Computed values

r2SCAN+rVV10 run on m-ZrO₂ (-111) slab in vacuum (P21/c, 6 cation layers), bare, doped with 2 Lu for Zr and 1 O vacancy per 44 Å² cell, dopants in the middle layers (remark: not checked against measurements) finished: ECN_av(Lu) = 6.35, average nearest-neighbor bond length of Lu = 2.209 Å, mean Bader charge q_B of lutetium = 2.12 e, smallest lutetium–lutetium spacing = 4.03 Å, minimum distance between Lu and the oxygen vacancy = 2.22 Å, average change in bond vectors far from the dopants = 0.07 Å